First-principles data

Formula, System, Functional, Remark, "EB(Ga 2p) − ⟨EB(Ga 2p, defect-free film)⟩ [eV]"
low-density a-InGaZnO4 model with ρ = 5.24 g·cm⁻³, "Ga atom (neighbours O at 1.83, 1.84 and 1.86 Å; H at 1.63 Å; nearest metal Zn at 3.10 Å; 1.63 Å from the defect) at an O vacancy holding one H (charge -1; as H on metal; the missing O was bonded to 1 In, 1 Ga and 1 Zn; nearest metals Zn at 1.6 Å, Ga at 2.1 Å, In at 2.7 Å, In at 3.6 Å and In at 3.7 Å)", r²SCAN ΔSCF, "not checked against measurements; a learned potential made the glass; metals trap two of the electrons, and in HSE06 such forms are almost never as stable as charge +1; includes a lasting rearrangement of the glass; without the cell's charged background, about 0.2 eV higher per unit of positive charge", 0.53